Simulation summary

crystal & symmetry & system & theory & remark & result & measured \\
\hline
GeSi2 & I-4m2 & -1% uniaxial strain along [001] & GW (G0W0@PBE) & - & theoretical band gap 0.9 eV & - \\
MoO6W & - & ultrathin sheet & DFT-r2SCAN & doubtful & electron affinity 7.5 eV & - \\
cubic perovskite CdCsF3 & - & +1.2% uniaxial strain along [001] & DFT-r2SCAN & - & strain-induced change in total energy 0.619 meV atom⁻¹; uniaxial tensile stress (negative in compression) 1.122 GPa & - \\
GaAlN2 & R3m & - & DFT-r2SCAN & - & hole conductivity effective mass (directional harmonic mean) 0.530 m_e & - \\
Hg5S6Zn & Pm & - & SevenNet-l3i5+D3(BJ) (machine-learned potential) & - & wavenumber of the lowest-lying optical phonon at the Brillouin zone centre (negative if imaginary) 14.29 1/cm & - \\
rutile GeO2 & P42/mnm & -0.5% biaxial strain in the (001) plane & GW (G0W0@PBEsol) & - & theoretical band gap 3.7 eV & unstrained GeO2 (rutile, P42/mnm): band gap 4.68 eV \\
HgTe & P63/mmc & - & r2SCAN+rVV10 & - & ΔE_f 0.0 eV/atom & HgTe (cubic, F-43m): formation enthalpy -0.167 eV/atom (298 K) \\
CaMnO8Si3 & Pc & - & PBE+U & - & maximum local spin moment 4.610 μB & - \\
BN6Sc2Y3 & P3m1 & - & DFT-PBE & - & ΔE_f -1.1 eV/atom & - \\
GaInSb2 & P3m1 & - & DFT-r2SCAN & doubtful: it includes the strain energy of another functional's geometry & ΔE_f -0.2 eV/atom & - \\
OPtTe & P3m1 & - & r2SCAN+rVV10 & doubtful & mean density of states in a window of roughly ±0.2 eV centred on E_F 0.080 states/eV per atom & - \\
CN2Nb2Ta & C2/m & - & DFT-PBE & - & unit-cell edge length a 16.42 angstrom; b 3.134 angstrom; length of lattice vector c 5.420 angstrom; calculated density 10.26 g/cm³; mean nearest-neighbour (NN) spacing 2.207 angstrom; interaxial angle β in the conventional cell 109.3 ° & - \\